DFT results

first transition state in the aqueous cleavage of the Si-O bond of SiF2-O in the ring SiF2O(SiH2O)2 (a cluster model of strained SiO2) by HF2⁻, 3 further explicit waters, etchant at 1 mol/L, associative path; at this point: Si-F forms by ωB97M-V/SMD//B3LYP-D4 => bond order (Wiberg) of the Si–O linkage to the departing fragment 0.73, intrinsic atomic orbital partial charge on the central silicon atom 2.02 e, IAO charge on the leaving O -1.02 e, Wiberg index for the partially formed Si-F bond 0.17
NiSi2 (Fm-3m), free-standing 1.24 nm thick (111) film, 12 atomic layers, both faces Si-terminated and cut 0.78 Å above the next Ni layer, with 8 Cl atoms/nm² adsorbed in an ordered layer on the top face, 300 K, current along [10-1] by r2SCAN (remark: not checked against measurements) => ballistic electrical conductance per unit transverse length 6.96 G₀/nm, ballistic conductance per unit cross-sectional area 0.434 ×10¹⁵ S/m², per-area ballistic conductance ratio (G/A)/(G/A)_bulk 0.787, fraction of bulk conductivity at the same constant scattering time 0.768, ballistic conductance ratio G/G$_{clean}$ (same crystallographic direction) 0.904
Si(100)-(2×1), with one H on each dimer atom, reaction BCl3 → BCl2* + Cl* (opening one of the surface's Si-Si bonds), 1.18 nm² cell, gas at 10 Pa by transition-state theory on optB88-vdW//r2SCAN+rVV10 (remark: r2SCAN+rVV10 missed its lab check on sticking probabilities; with estimated vibrations) => base-10 logarithm of the per-site net rate in s⁻¹ at 150 °C, assuming no competing reactions -17.4, base-10 logarithm of the per-site net rate in s⁻¹ at 250 °C, assuming no competing reactions -14.0, base-10 logarithm of the per-site net rate in s⁻¹ at 350 °C, assuming no competing reactions -11.7, base-10 logarithm of the per-site net rate in s⁻¹ at 450 °C, assuming no competing reactions -10.8
O-site vacancy in the amorphous phase of Ga$_{2}$O$_{3}$, 180-atom supercell, sample 6 by HISS + transition-state theory with r2SCAN prefactors (remark: a learned potential made the glass; not checked against measurements; corrected for the glass's own relaxation) => log10 of the effective defect diffusivity in cm²/s at 100 °C, Fermi level at the conduction band minimum, including trapping at charge 0 -37.3, log10 of the effective defect diffusivity in cm²/s at 200 °C, Fermi level at the conduction band minimum, including trapping at charge 0 -29.5, log10 of the effective defect diffusivity in cm²/s at 300 °C, Fermi level at the conduction band minimum, including trapping at charge 0 -24.5, log10 of the effective defect diffusivity in cm²/s at 400 °C, Fermi level at the conduction band minimum, including trapping at charge 0 -21.0
wurtzite GaN with Zn on 16.7% of the cation sites and Zr on 16.7% of the cation sites, (0001) film at -2% biaxial strain, one quasi-random Ga32Zn8Zr8N48 cell by r2SCAN+rVV10 (remark: not checked against measurements) => a 3.201 Å, unit-cell edge c 5.301 Å
gas-phase reaction GeH3(NEtMe) → GeH4 + MeN=CHMe by CCSD(T)//PBE0-D3(BJ) (remark: not checked against measurements) => enthalpy of activation at 298 K (one step) 314.5 kJ mol⁻¹
zinc-blende BN, Si substitutional on B, charge state +1 by r2SCAN => q$_{Bader}$(N) averaged over 4 atoms 1.7 Å from the defect center -2.25 e, q$_{Bader}$(B) averaged over 12 atoms 2.6 Å from the defect center 2.20 e
TiO$_{2}$ with an amorphous structure, one Ne atom, closest guest–host pair Ne···O at 2.18 Å, in one cell's bottleneck, bounded by a ring of 7 Ti plus 7 O and centred 1.62 Å from the nearest atom of the glass without the guest by transition-state theory on r2SCAN+rVV10 (remark: not checked against measurements; a learned potential made the glass; bonds of the glass change; the barrier is only a lower bound for its path; uncertain by an order of magnitude or more; a real film may be far more permeable) => log_10 of the 25 °C dilute-gas permeability through that cell, expressed in mol s⁻¹ m⁻¹ Pa⁻¹ -47.6, log_10 of the 200 °C dilute-gas permeability through that cell, expressed in mol s⁻¹ m⁻¹ Pa⁻¹ -35.2, log_10 of the 400 °C dilute-gas permeability through that cell, expressed in mol s⁻¹ m⁻¹ Pa⁻¹ -28.9
interstitial H near the interface of pseudomorphic Si$_{0.5}$Ge$_{0.5}$ on Si(001), 7.4 Å into Si$_{0.5}$Ge$_{0.5}$ from interface 1, bonded to 1 Ge + 1 Si at charge +1 and to 1 Si at charge -1 by TASK (remark: one site in one model; one charge is only metastable; the same calculation in HSE06 missed its lab check) => thermodynamic charge-state transition energy (0/-1) from the valence band top of Si$_{0.5}$Ge$_{0.5}$ -0.18 eV
interstitial Mo atom in borosilicate glass with a B:Si ratio of 4:15, total charge +1, sample mean over the set of cells by PBEsol on r2SCAN geometries (remark: not checked against measurements; the glass is a bond-switching model) => ΔE‡ for 10 Å migration from the lowest-energy site 0.61 eV
an adlayer of SiCl on Si-terminated tetragonal WSi2(112), 1.24 nm² cell by r2SCAN+rVV10//rev-vdW-DF2 (remark: not checked against measurements; the surface itself rearranges; at best metastable in rev-vdW-DF2) => average formation energy per adsorbate at a coverage of 9.6 nm⁻², relative to gas-phase SiH$_{4}$, HCl and H$_{2}$ -1.08 eV
single Sn impurity atom in amorphous BN with sp² bonding, averaged over the lowest-energy site in each cell by r2SCAN (remark: not checked against measurements; the glass is a bond-switching model; the guest binds to a flaw of the glass in some cells; an electronic state is unsure; charge or spin leaves the guest in some cells) => trap level E$_{t}$ − E$_{v}$ (+/0) 1.20 eV
one oxygen atom incorporated on the aluminum sublattice of RuAl at 2.1 Å below the Al/Ru-terminated (110) face, off-site relaxation of O by rev-vdW-DF2 (remark: this method missed its lab check on pure metals) => substitution energy of O for Al (O referenced to gas-phase H$_{2}$O minus H$_{2}$, Al to solid Al) 4.33 eV, energy of segregation from the corresponding site 4.2 Å deep to this site (negative if favorable) -0.21 eV
bond scission in C$_{2}$H$_{5}$* yielding CH$_{3}$CH* + H* on hexagonal MoSi$_{2}$(10$\bar{1}$1) terminated by Si atoms by RPBE//rev-vdW-DF2 (remark: not checked against measurements) => ΔE of reaction with adsorbates at infinite separation 0.03 eV
gaseous AsCl2(OEt), name: dichloro(ethoxy)arsine by binary-encounter-Bethe (BEB) theory on Hartree-Fock orbitals with an ωB97M-V threshold (remark: not checked against measurements) => ⟨σ$_{ion}$ v⟩ for Maxwellian electrons at kT_e = 2 eV 2.2e-16 m³/s, ⟨σ$_{ion}$ v⟩ for Maxwellian electrons at kT_e = 3 eV 2.2e-15 m³/s, ⟨σ$_{ion}$ v⟩ for Maxwellian electrons at kT_e = 5 eV 1.7e-14 m³/s, ⟨σ$_{ion}$ v⟩ for Maxwellian electrons at kT_e = 10 eV 1e-13 m³/s
EtOH adsorbed on hydroxylated monoclinic HfO2(-111), with 2.3 terminal OH, 2.3 bridging OH and 2.3 H2O per nm², not dissociated, surface concentration 0.76E14 cm-2 by RPA+rSE@PBEsol//r2SCAN+rVV10 (remark: not checked against measurements) => binding energy to the surface (negative if bound) -1.22 eV
amorphous SiO2 with 4.1 OH per nm², tetrakis(dimethylamido)zirconium adsorbed on a full inhibitor layer of (dimethylamino)trimethylsilane (bound by SiMe3(NMe2) + H* → SiC3H9* + C2H7N; 2.8 per nm²), 1.45 nm² cell, gas at 10 Pa by transition-state theory on optB88-vdW//r2SCAN+rVV10 (remark: not checked against measurements; one patch of a glass that a learned potential made; the slab has a lower form; with estimated vibrations) => log10 of the equilibrium fractional coverage by the intact molecule at 250 °C, ignoring reactions -6.2
tetragonal NbBe$_{12}$ (I4/mmm), r2SCAN-optimized geometry by LAK + Boltzmann transport with a constant mean free path (remark: the same calculation in r2SCAN missed its lab check) => ordinary R$_{H}$ (B ∥ a, B → 0, 295 K) 3.74 ×10⁻¹⁰ m³/C, low-field ordinary Hall coeff. (295 K, B ∥ c, n-type negative) 8.34 ×10⁻¹⁰ m³/C, direction-averaged ordinary low-field Hall coefficient R$_{H}$ at 295 K (negative for electrons) 5.27 ×10⁻¹⁰ m³/C
clean NiSi(010) surface (indexed in Pnma with b as the shortest axis), surface Ni atom (bonded to 4 Si, and to N of the adsorbate; 0.2 Å above the adsorbate-free surface's top heavy atom) beside intact adsorbed NF3, coverage 0.89 × 10¹⁴ cm⁻² by RPBE ΔSCF on r2SCAN+rVV10 geometries (remark: its lab check passed, but had no case like this; the thin slab distorts; the surface is metastable, as it has a lower form; its calibration, in a metal, may not carry over; at best metastable, as a reacted form is lower) => E$_{B}$(Ni 2p3/2) (E$_{F}$ = 0, calibrated to one experimental line) 852.98 eV
Ru(cod) adsorbed on Ru(0001), cod: 1,5-cyclooctadiene by optB88-vdW//rev-vdW-DF2 (remark: the same calculation in rev-vdW-DF2 missed its lab check) => formation energy relative to Ru(s), CH$_{4}$(g) and H$_{2}$(g) 7.24 eV
gaseous HfCl2(OMe)2, name: dichlorodimethoxohafnium by ωB97X-D3(BJ) => Hirshfeld charge on Hf 0.77 e, Hirshfeld net atomic charge on each chlorine -0.23 e, Hirshfeld charge on each methoxy ligand -0.15 e
reaction AlH(CH3CH(CH3)O)* → Al(CH3CH(CH3)O)* + H* on Al-terminated γ-TiAl(110) by RPBE//rev-vdW-DF2 => forward activation barrier from the adsorbed reactant 0.54 eV
pristine W(110), ordered monolayer of the amine C10H6F17N (R-NH2 → RNH2*, R = 1H,1H,2H,2H-perfluorodecyl), areal density 2.36 nm⁻², 1-molecule supercell by rev-vdW-DF2 (remark: this kind of calculation missed its lab check) => d$_{SAM}$ (top uncoated-surface atom to top adsorbate atom, excl. H) 10.9 Å
interstitial H in amorphous In-Ga-Zn oxide (In:Ga:Zn = 1:2:1), mean over O sites bonded to 3 In + 1 Zn by r2SCAN (remark: a learned potential made the glass; not checked against measurements) => ΔE relative to the O-site average, q = +1 -0.06 eV